Computed values

Compound; System; Theory; Remark; Segregation energy vs. lowest-energy bulk site in Mo (E_seg < 0: bound) [eV]
bcc Mo Σ33 (33.6°) asymmetric grain boundary (-2 -13 5)/(-3 -3 2) with an O interstitial; MLIP stability rank 37/90 (rank 1 most stable), solute coverage 0.72 atoms/nm²; DFT (PBEsol); not checked against measurements; -1.85